First-principles data

optB86b-vdW on r2SCAN geometries predicts that dissolved K in VN [P-6m2] (rich limits set by the pure elements or spontaneous vacancies, ignoring other compounds) (remark: the same calculation in r2SCAN missed its lab check; a structure wasn't relaxed in its final electronic state; this route is in doubt) has an equilibrium E_a for V-vacancy-assisted diffusion from the ground-state site, V-rich of 6.47 eV and an activation energy for V-vacancy-mediated diffusion at equilibrium under N-rich conditions, referenced to the most stable site of 3.73 eV.
r2SCAN predicts that dissolved In in V2N [P-31m] (rich limits set by the pure elements or spontaneous vacancies, ignoring other compounds) (remark: this method missed its lab check; this route is in doubt) has an equilibrium E_a for V-vacancy-assisted diffusion from the ground-state site, V-rich of 4.98 eV and an activation energy for V-vacancy-mediated diffusion at equilibrium under N-rich conditions, referenced to the most stable site of 3.33 eV.